Simulation summary

When silver-site lithium in rhombohedral AgAl6 (R-3m, #166) (site fraction 1/4) is calculated with r2SCAN+SOC, the near-Fermi-level density of states (DOS, window half-width ≈ 0.4 eV) is 0.319 states/eV per atom.
When molybdenum-site titanium (next to 5 Ge and 4 Si) in monoclinic TaMo3Si2Ge6 (Pm, #6) (site fraction 1/6) is calculated with DFT-HSE06, the near-Fermi-level density of states (DOS, window half-width ≈ 0.4 eV) is 0.267 states/eV per atom.
We ran AM05 on Bi substituting for Ti in Ti2ZnN (P63/mmc) (25% Bi) and found that its near-Fermi-level density of states (DOS, window half-width ≈ 0.4 eV) is 0.477 states/eV per atom.
When gold-site indium in orthorhombic Sr5Au2Ag (Fmmm, #69) (site fraction 1/8) is calculated with optB86b-vdW, the near-Fermi-level density of states (DOS, window half-width ≈ 0.4 eV) is 0.724 states/eV per atom.
When bismuth-site silicon in rhombohedral In3Bi3Se8 (R-3m, #166) (site fraction 1/6) is calculated with DFT-HSE06, the near-Fermi-level density of states (DOS, window half-width ≈ 0.4 eV) is 0.189 states/eV per atom.
When a neutral Ti vacancy in Ti3N (R-3c) (32-atom cell) is calculated with DFT-r2SCAN, the near-Fermi-level density of states (DOS, window half-width ≈ 0.4 eV) is 0.797 states/eV per atom.
We ran r2SCAN+SOC on Ga substituting for Zn in UNi4Zn (F-43m) (1 in 4) and found that its near-Fermi-level density of states (DOS, window half-width ≈ 0.4 eV) is 1.223 states/eV per atom.
When Ta11MoMn4Ga8C8 (P3m1) is calculated with DFT-r2SCAN, the near-Fermi-level density of states (DOS, window half-width ≈ 0.4 eV) is 0.338 states/eV per atom, the spin polarisation near the Fermi level is -18.71 % and the largest local magnetic moment (spin contribution) is 3.025 Bohr magnetons.
When a neutral P interstitial in ZrNiSi (Pnma) (24-atom cell) is calculated with MS-PBEl, the near-Fermi-level density of states (DOS, window half-width ≈ 0.4 eV) is 0.470 states/eV per atom.
When gallium-site zinc (4-fold site) in monoclinic Y2PdGa2 (C2/m, #12) (with 25% zinc) is calculated with r2SCAN+SOC, the near-Fermi-level density of states (DOS, window half-width ≈ 0.4 eV) is 0.662 states/eV per atom.
When a neutral vacant niobium site in tetragonal NbWMo2Si8 (P4/mmm, #123) (supercell size: 48 atoms) is calculated with DFT-r2SCAN, the near-Fermi-level density of states (DOS, window half-width ≈ 0.4 eV) is 0.220 states/eV per atom.
When orthorhombic LuPdSi (Fdd2, #43) is calculated with DFT-r2SCAN, the near-Fermi-level density of states (DOS, window half-width ≈ 0.4 eV) is 0.522 states/eV per atom.
When a neutral vacant silicon site in tetragonal CaPd2GeSi (P4/nmm, #129) (supercell size: 40 atoms) is calculated with DFT-HSE06, the near-Fermi-level density of states (DOS, window half-width ≈ 0.4 eV) is 0.358 states/eV per atom.
When rhombohedral MnFe3Si4 (R3, #146) is calculated with DFT-r2SCAN, the near-Fermi-level density of states (DOS, window half-width ≈ 0.4 eV) is 0.547 states/eV per atom, the spin polarisation near the Fermi level is -55.79 % and the largest local magnetic moment (spin contribution) is 2.291 Bohr magnetons.
When Sr3RhN3 (P63/m) is calculated with r2SCAN+SOC, the near-Fermi-level density of states (DOS, window half-width ≈ 0.4 eV) is 0.563 states/eV per atom.
When tetragonal WMoRhAl5 (P4/mmm, #123) is calculated with HISS+SOC, the near-Fermi-level density of states (DOS, window half-width ≈ 0.4 eV) is 0.465 states/eV per atom.
We ran r2SCAN+SOC on a neutral magnesium-on-bismuth antisite defect in rhombohedral Mg2Pd4AuBi (R-3m, #166) (supercell size: 32 atoms) and found that its near-Fermi-level density of states (DOS, window half-width ≈ 0.4 eV) is 0.389 states/eV per atom.
When a neutral vacant palladium site (next to 4 Se and 2 Te) in monoclinic ordered PdTe0.5Se1.5 (Pc, #7) (supercell size: 24 atoms) is calculated with OFR2, the near-Fermi-level density of states (DOS, window half-width ≈ 0.4 eV) is 0.585 states/eV per atom.
We ran MS-PBEl on a neutral vacant zinc site in cubic Cu7Zn (Fm-3m, #225) (supercell size: 32 atoms) and found that its near-Fermi-level density of states (DOS, window half-width ≈ 0.4 eV) is 0.306 states/eV per atom.
We ran DFT-PBEsol on monoclinic Sr2LuWO6 (C2/m, #12) (remark: doubtful: the cell isn't fully relaxed) and found that its near-Fermi-level density of states (DOS, window half-width ≈ 0.4 eV) is 0.351 states/eV per atom.
When monoclinic Ti5Te8 (C2/m, #12) is calculated with optB86b-vdW, the near-Fermi-level density of states (DOS, window half-width ≈ 0.4 eV) is 0.842 states/eV per atom.
We ran r2SCAN+SOC on V substituting for Ru in CsCl-type RuSi (Pm-3m) (1 in 16) and found that its near-Fermi-level density of states (DOS, window half-width ≈ 0.4 eV) is 0.315 states/eV per atom.
When a neutral vacant molybdenum site in tetragonal ordered W2.5Mo0.5Al (P-4m2, #115) (supercell size: 32 atoms) is calculated with DFT-HSE06, the near-Fermi-level density of states (DOS, window half-width ≈ 0.4 eV) is 0.356 states/eV per atom.
We ran DFT-HSE06 on a neutral vacant zirconium site in tetragonal ordered Zr0.8Ti0.2N (I4/m, #87) (supercell size: 30 atoms) and found that its near-Fermi-level density of states (DOS, window half-width ≈ 0.4 eV) is 0.205 states/eV per atom.